{"compound": "C-type Y2O3", "system": "native O interstitial (O_{i}), charge -1, spin 1/2, about C1 symmetry, nucleus: Y with 7 O at 2.29 to 2.40 Å, 2.36 Å from the atom with the most spin", "method": "HSE", "remark": "this charge is never the stable one; the isotropic part lacks core polarization", "smallest-magnitude principal value of the ⁸⁹Y hyperfine tensor [MHz]": 2.23, "⁸⁹Y principal hyperfine coupling constant (intermediate in magnitude) [MHz]": 3.39, "⁸⁹Y HFC principal value (largest in magnitude) [MHz]": 3.53}